Calculated properties

When Nb on In's site in wurtzite InN (P63mc) is calculated with DFT-r2SCAN, the QTAIM charge of the Nb atom with the defect in the +2 charge state is 2.38 e.